Simulation summary

dissociative electron attachment to gas-phase TaH2Cl2 yielding TaHCl2⁻ + H
functional: r2SCAN-D4//ωB97X-D3(BJ)
remark: not checked against measurements; a ground state's spin is unsure
thermochemical threshold energy at 0 K: 1.85 eV

Cl⁺ fragment ion production via e⁻ + AuCl(CO) → Au(CO) + Cl⁺ + 2e⁻ in the gas phase
functional: B2GP-PLYP-D3(BJ)//ωB97X-D3(BJ)
remark: not checked against measurements
thermochemical threshold energy at 0 K: 17.52 eV